Calculated properties

| compound | symmetry | method | remark | bulk modulus K [GPa] |
|---|---|---|---|---|
| orthorhombic Ti2Nb2CN3 | Imm2 | PBEsol | - | 311 |
| cubic Ru4AlSn3 | Im-3m | PET-OMAD-S (machine-learned potential) | - | 189 |
| monoclinic CaCu2SiSe2Te2 | C2 | PBEsol | doubtful: it relaxed to a cell whose proportions differ from the given one's by over 8% | 33 |
| orthorhombic Pb3SeO4I2 | Amm2 | PBEsol | - | 46 |
| trigonal Hf2SSe2Te | P3m1 | rVV10 | - | 34 |
| orthorhombic Hf3AgAu2Zn6 | Immm | PET-OMat-S (machine-learned potential) | - | 112 |
| In4PAsSb2 | Cm | PBEsol | - | 50 |
| monoclinic BaCaPd | P2_1/m | PBEsol | - | 20 |
| trigonal Si3GeSn2 | P3m1 | PBEsol | - | 66 |
| cubic ordered Mg0.25Cd0.75Se | P-43m | r2SCAN | - | 51 |
| orthorhombic RuIn2 | Fddd | r2SCAN | - | 130 |
| tetragonal Mn4Fe2GeSi | P-4m2 | PBEsol | doubtful | 241 |
| trigonal Hf2NbSe2Te4 | P3m1 | rVV10 | - | 34 |
| hexagonal Cd2CoSn | P6_3/mmc | PBEsol | - | 99 |
| K2BiF6 | P-3m1 | PBEsol | - | 25 |
| Ca4SeS2Te | Pmmm | PBEsol | - | 52 |